{"formula": "C3Se8", "sg": "P-1", "case": "at 2 GPa", "xc": "HSE06+D3(BJ)", "computed band gap Eg [eV]": 1.6}
{"formula": "In₂ZnSiO₄", "sg": "#12", "xc": "SCAN+rVV10", "density of electronic states g(E) within roughly 0.2 eV on either side of the Fermi level [states/eV per atom]": 0.025}